Calculations on Tc on Ga's site in wurtzite GaN in P63mc (charge +1, spin 1/2, about Cs symmetry, nucleus: Ga with 4 N at 1.94 to 1.97 Å, 3.28 Å from the atom with the most spin, mean of 2 alike) with r2SCAN on HSE06 geometries (remark: the isotropic part lacks core polarization; in a test radical the isotropic part was over 25% off the all-electron value) yield a ⁶⁹Ga isotropic hyperfine coupling of 1.57 MHz and an axial hyperfine coupling constant b of ⁶⁹Ga (with A∥ = a + 2b) of 1.60 MHz.
With r2SCAN on HSE06 geometries, we obtain for the In–O complex (In$_\text{Ga}$–O$_\text{i}$) in monoclinic Ga$_{2}$O$_{3}$ (charge -1, spin 1/2, on the Ga site with 6 O at a mean 2.00 Å, about C1 symmetry, nucleus: Ga with 6 O at 1.85 to 2.10 Å, 3.36 Å from the atom with the most spin) (remark: this charge is never the stable one; the isotropic part lacks core polarization; in a test radical the isotropic part was over 25% off the all-electron value) a ⁶⁹Ga isotropic hyperfine coupling of -31.5 MHz and an axial hyperfine coupling constant b of ⁶⁹Ga (with A∥ = a + 2b) of 0.52 MHz.
With r2SCAN on HSE06 geometries, we obtain for Co on the Ga site (Co$_\text{Ga}$) in As1 Ga1 (charge -1, spin 3/2, about Td symmetry, nucleus: Ga with 4 As at 2.45 to 2.46 Å, 6.92 Å from the atom with the most spin, mean of 12 alike) (remark: the isotropic part lacks core polarization; in a test radical the isotropic part was over 25% off the all-electron value) a ⁶⁹Ga isotropic hyperfine coupling of 1.23 MHz and an axial hyperfine coupling constant b of ⁶⁹Ga (with A∥ = a + 2b) of 0.09 MHz.
Calculations on the Si–Si complex (Si$_\text{Ga}$–Si$_\text{Ga}$) in Ga1 P1 (charge +1, spin 1/2, about C2v symmetry, nucleus: Ga with 4 P at 2.35 to 2.39 Å, 3.78 Å from the atom with the most spin, mean of 4 alike) with r2SCAN on HSE06 geometries (remark: the isotropic part lacks core polarization; in a test radical the isotropic part was over 25% off the all-electron value) yield a ⁶⁹Ga isotropic hyperfine coupling of 19.7 MHz and an axial hyperfine coupling constant b of ⁶⁹Ga (with A∥ = a + 2b) of -0.62 MHz.
Calculations on the Hf–Li complex (Hf$_\text{In}$–Li$_\text{Zn}$) in Ga1 In1 O4 Zn1 in #10 (Ga and Zn ordered in rows, charge +1, spin 1/2, on the In site with 6 O at a mean 2.19 Å, about C1 symmetry, nucleus: Ga with 5 O at 1.86 to 2.11 Å, 1.97 Å from the atom with the most spin, the lower in isotropic coupling's size of 2 such) with PBEsol on HSE06 geometries (remark: the isotropic part lacks core polarization) yield a ⁶⁹Ga isotropic hyperfine coupling of -49.3 MHz and an axial hyperfine coupling constant b of ⁶⁹Ga (with A∥ = a + 2b) of -0.68 MHz.
With r2SCAN on HSE06 geometries, we obtain for the Ga–S complex (Ga$_\text{Si}$–S$_\text{O}$) in quartz (SiO$_{2}$) in #154 (charge +2, spin 1/2, about C1 symmetry, nucleus: Ga with 4 O at 1.74 to 2.01 Å, part of the defect, 3.6 Å from the atom with the most spin) (remark: the isotropic part lacks core polarization; in a test radical the isotropic part was over 25% off the all-electron value) a ⁶⁹Ga isotropic hyperfine coupling of -4.20 MHz and an axial hyperfine coupling constant b of ⁶⁹Ga (with A∥ = a + 2b) of 0.62 MHz.